formula	case	method	remark	result
pristine (110) surface of NiAl	reaction [C4H9S]* + Ru(EtCp)2 → EtCp* + [C4H9S]Ru(EtCp) (Ru(EtCp)2 = bis(ethylcyclopentadienyl)ruthenium) at a full inhibitor layer of butanethiol (bound by BuSH → C4H9S* + ½ H2; 6.5 per nm²), 0.92 nm² surface unit cell	optB88-vdW//r²SCAN+rVV10	not checked against measurements; a surface atom is drawn up, over an unknown barrier; an inhibitor lifts off the surface, over an unknown barrier; crowded by its periodic images; from a constrained structure, not a true saddle	activation barrier from the adsorbed state 4.45 eV
a-Al2O3 surface covered with fluorine at 7.2 atoms/nm²	reaction F* + Hf(MeCp)2Me(OMe) → OMe* + Hf(MeCp)2MeF (Hf(MeCp)2Me(OMe) = methoxo(methyl)bis(methylcyclopentadienyl)hafnium), 2.22 nm² surface unit cell	optB88-vdW//r²SCAN+rVV10	r2SCAN+rVV10 missed its lab check on barriers; a higher saddle may lie on the way; one patch of a glass that a learned potential made; the slab has a lower form	activation barrier from the adsorbed state 1.26 eV; ΔETS (vs. separated reactants) -1.09 eV
bare (111) face of copper	reaction C6H5S* + H2O → PhSH + OH* at a full inhibitor layer of benzenethiol (bound by PhSH → C6H5S* + ½ H2; 5.4 per nm²), 1.48 nm² surface unit cell	r²SCAN+rVV10	this method missed its lab check on layers' densities and losses; includes a rearrangement of the surface	activation barrier from the adsorbed state 0.74 eV
bare (110) face of tungsten	reaction C4H7O* + H2O → C4H8O + OH* at a full inhibitor layer of butanoic acid (bound by nPrCOOH → C4H7O* + O* + ½ H2; 4.0 per nm²), 1.48 nm² surface unit cell	optB88-vdW//r²SCAN+rVV10	r2SCAN+rVV10 missed its lab check on layers' densities and losses	activation barrier from the adsorbed state 0.51 eV; ΔETS (vs. separated reactants) 0.06 eV; reaction energy to the adsorbed products, relative to the separated reactants -1.11 eV; ΔE_rxn (separated reactants → separated products) 0.79 eV; desorption energy of the gaseous by-product 1.90 eV
amorphous HfO2 with 6.7 OH/nm²	reaction C7H18NO3Si* + H* → C7H19NO3Si at a full inhibitor layer of (3-aminopropyl)triethoxysilane (bound by APTES + H* → SiC7H18NO2* + C2H6O; 1.7 per nm²), 1.19 nm² surface unit cell	rev-vdW-DF2//r²SCAN+rVV10	r2SCAN+rVV10 missed its lab check on layers' densities and losses; one patch of a glass that a learned potential made; the reference surface relaxed to a lower form	reaction barrier 1.19 eV; ΔE_rxn to the adsorbed products 1.05 eV; ΔE_rxn to the separated products 3.56 eV; desorption energy of the gaseous by-product 2.51 eV
clean NiSi(010) (Pnma setting, b the shortest axis)	reaction Ru(dmbd)(CO)3 → Ru(dmbd)(CO)2* + CO* (Ru(dmbd)(CO)3 = tricarbonyl(2,3-dimethylbutadiene)ruthenium), 1.13 nm² surface unit cell	r²SCAN+rVV10	this method missed its lab check on barriers; a lower, reacted state exists; includes a rearrangement of the surface; the slab has a lower form	activation barrier from the adsorbed state 0.50 eV
bare TiN(100)	reaction SiMe2(nOct)(NMe2) → C12H28NSi* + H* (by C-H scission, on the surface's metal atoms; SiMe2(nOct)(NMe2) = (dimethylamino)dimethyl(octyl)silane), 1.78 nm² cell	rev-vdW-DF2//r²SCAN+rVV10	r2SCAN+rVV10 missed its lab check on barriers; crowded by its periodic images	activation barrier from the adsorbed state 1.81 eV; ΔETS (vs. separated reactants) 0.26 eV
bare (0001) face of ruthenium	reaction imidazole → N2C3H3* + H* (by N-H scission), 1.01 nm² surface unit cell	r²SCAN+rVV10	this method missed its lab check on barriers	activation barrier from the adsorbed state 0.77 eV; ΔETS (vs. separated reactants) -1.27 eV
wurtzite CoO(0001) with 5.7 bridging OH per nm² (a model of native cobalt oxide)	reaction Mo(C6H6)2 → C12H11Mo* + H* (by C-H scission), 1.40 nm² surface unit cell	rev-vdW-DF2//r²SCAN+rVV10	r2SCAN+rVV10 missed its lab check on barriers; a lower path may exist; this method nearly closes the oxide's gap	activation barrier from the adsorbed state 1.57 eV
SiC (4H polytype, (0001) surface, one H bound to each top Si)	reaction Si-H* + Hf(NEtMe)4 → Si-NEtMe* + HfH(NEtMe)3 (Hf(NEtMe)4 = tetrakis(ethylmethylamido)hafnium), 1.56 nm² surface unit cell	ωB97M-V//r²SCAN+rVV10	r2SCAN+rVV10 missed its lab check on barriers; a lower path may exist; on the hexagonally stacked one of this polytype's two terraces	activation barrier from the adsorbed state 2.50 eV; ΔETS (vs. separated reactants) 1.69 eV
Si(100)-(2×1), with one H on each dimer atom, carrying the product of Si-H* + Ru(tmm)(CO)3 → Si-Ru(CO)3(tmm·H)*	reaction Ru(CO)3(tmm·H)* + H2 → Ru(CO)2(tmm·H)(H2)* + CO, 1.18 nm² cell	rev-vdW-DF2//r²SCAN+rVV10	not checked against measurements; from a constrained structure, not a true saddle; the precursor's own reaction is doubtful	activation barrier from the adsorbed state 1.33 eV; ΔETS (vs. separated reactants) 1.29 eV
β-Si3N4(0001) surface with OH and NH densities of 6.0 and 6.0 nm⁻², respectively	reaction Ru(C6H6)(chd) → Ru(C6H6)* + chd (Ru(C6H6)(chd) = (benzene)(1,3-cyclohexadiene)ruthenium), 1.50 nm² surface unit cell	HSE06-D3(BJ)//r²SCAN+rVV10	r2SCAN+rVV10 missed its lab check on barriers; a higher saddle may lie on the way; a lower path may exist; a structure isn't fully relaxed; the saddle covers only part of the step; the saddle may be that of another motion; the slab has a lower form	activation barrier from the adsorbed state 3.62 eV; ΔETS (vs. separated reactants) 2.83 eV
native-oxide model for ruthenium consisting of a disordered RuO2 layer on Ru(0001) with 3.8 OH per square nanometre	reaction O-H* + HfCp2Cl2 → O-Hf(C5H5)2Cl* + HCl (HfCp2Cl2 = dichlorobis(cyclopentadienyl)hafnium), 1.57 nm² surface unit cell	optB88-vdW//r²SCAN+rVV10	r2SCAN+rVV10 missed its lab check on barriers; a lower path may exist; includes a rearrangement of the surface; its electronic state is in doubt; one patch of a glass that a learned potential made	activation barrier from the adsorbed state 0.72 eV
bare (110) face of molybdenum	reaction HfCp2Me2 → Hf(C5H5)2Me* + Me* (HfCp2Me2 = bis(cyclopentadienyl)dimethylhafnium), 1.12 nm² surface unit cell	rev-vdW-DF2//r²SCAN+rVV10	r2SCAN+rVV10 missed its lab check on barriers; a higher saddle may lie on the way; a lower path may exist; other bonds change too; the adsorbed molecule has a nearly broken bond	activation barrier from the adsorbed state 0.00 eV
SiO2(101) (α-cristobalite, NH2 coverage 4.9 nm⁻²)	reaction N-H* + Hf(MeCp)2Me(OMe) → N-Hf(MeCp)2(OMe)* + CH4 (Hf(MeCp)2Me(OMe) = methoxo(methyl)bis(methylcyclopentadienyl)hafnium), 1.63 nm² surface unit cell	rev-vdW-DF2//r²SCAN+rVV10	r2SCAN+rVV10 missed its lab check on barriers; the slab has a lower form; the surface is metastable, as it has a lower form	activation barrier from the adsorbed state 1.36 eV; ΔETS (vs. separated reactants) 0.55 eV
amorphous Ta2O5 with 4.7 OH/nm²	reaction C2H5O* + H2 → EtOH + H* at a full inhibitor layer of ethanol (bound by EtOH + OH* → C2H5O* + H2O; 4.7 per nm²), 1.27 nm² surface unit cell	ωB97M-V//r²SCAN+rVV10	r2SCAN+rVV10 missed its lab check on layers' densities and losses; a higher saddle may lie on the way; an unconfirmed saddle; one patch of a glass that a learned potential made; the slab has a lower form	activation barrier from the adsorbed state 1.42 eV; ΔETS (vs. separated reactants) 1.31 eV
distorted cubic TaN(100), bare	reaction [C2H3O2]* + MoO2Cl2 → Cl* + [C2H3O2]MoO2Cl* at a full inhibitor layer of acetic acid (bound by AcOH → C2H3O2* + ½ H2; 5.2 per nm²), 1.54 nm² surface unit cell	rev-vdW-DF2//r²SCAN+rVV10	not checked against measurements; an unconfirmed saddle; the adsorbed precursor is ionized, so this holds only at about one per cell; the ideal slab's distortion is peculiar to this cell	activation barrier from the adsorbed state 1.30 eV
amorphous MoO3 with 4.1 OH/nm² (model of the native oxide on Mo)	reaction C4H12NSi* + H2 → C4H13NSi + H* at a full inhibitor layer of bis(dimethylamino)dimethylsilane (bound by SiMe2(NMe2)2 + H* → SiC4H12N* + C2H7N; 2.0 per nm²), 1.46 nm² surface unit cell	r²SCAN+rVV10	this method missed its lab check on layers' densities and losses; from a constrained structure, not a true saddle; one patch of a glass that a learned potential made	activation barrier from the adsorbed state 1.69 eV; ΔETS (vs. separated reactants) 1.55 eV
hydroxylated rutile SnO2(110) (4.7 terminal and 4.7 bridging OH per nm²)	reaction O-H* + Ru(tmm)(CO)3 → O-Ru(CO)3(tmm·H)* (Ru(tmm)(CO)3 = tricarbonyl(trimethylenemethane)ruthenium), 1.29 nm² surface unit cell	r²SCAN+rVV10	this method missed its lab check on barriers; a lower path may exist; other bonds change too; sensitive to the slab's thickness	activation barrier from the adsorbed state 1.21 eV; ΔETS (vs. separated reactants) 0.66 eV
bare (0001) face of cobalt	reaction [C6H17N2Si]* + Ru(EtCp)2 → EtCp* + [C6H17N2Si]Ru(EtCp)* (Ru(EtCp)2 = bis(ethylcyclopentadienyl)ruthenium) at a full inhibitor layer of bis(dimethylamino)dimethylsilane (bound by SiMe2(NMe2)2 → SiC6H17N2* + ½ H2; 0.7 per nm²), 1.47 nm² surface unit cell	r²SCAN+rVV10	not checked against measurements; from a constrained structure, not a true saddle	activation barrier from the adsorbed state 2.45 eV
hydroxylated monoclinic ZrO2(-111), with 4.5 bridging OH per nm², carrying the product of O-H* + MoO2Br2 → O-MoO2Br* + HBr	reaction MoO2Br* + H2 → MoHO2* + HBr, 1.33 nm² surface unit cell	ωB97M-V//r²SCAN+rVV10	not checked against measurements; the adsorbed and transition states count from slightly different forms of the surface; the reference surface relaxed to a lower form	activation barrier from the adsorbed state 1.85 eV
amorphous WO3 with 4.1 OH per nm² (a model of tungsten's native oxide), carrying the product of O-H* + Ru(dmpd)2 → O-Ru(dmpd)* + Hdmpd	reaction Ru(dmpd)* + H2 → RuH* + Hdmpd, 1.46 nm² surface unit cell	optB88-vdW//r²SCAN+rVV10	not checked against measurements; one patch of a glass that a learned potential made; the precursor's own reaction is doubtful	activation barrier from the adsorbed state 0.36 eV; ΔETS (vs. separated reactants) -0.06 eV; reaction energy to the adsorbed products, relative to the separated reactants -0.24 eV
bare Ir(111)	reaction Ru(EtCp)2 → C14H17Ru* + H* (by C-H scission; Ru(EtCp)2 = bis(ethylcyclopentadienyl)ruthenium), 1.02 nm² cell	r²SCAN+rVV10	this method missed its lab check on barriers; a higher saddle may lie on the way; crowded by its periodic images; the adsorbed molecule has a nearly broken bond	activation barrier from the adsorbed state 0.84 eV
Si0.5Ge0.5(100)-(2×1), with one H on each dimer atom	reaction Si-H* + MoF6 → Si-MoF5* + HF, 1.22 nm² cell	optB88-vdW//r²SCAN+rVV10	r2SCAN+rVV10 missed its lab check on barriers; a higher saddle may lie on the way; a structure isn't fully relaxed; an electron probably moves on adsorption; one random arrangement of the alloy	activation barrier from the adsorbed state 1.31 eV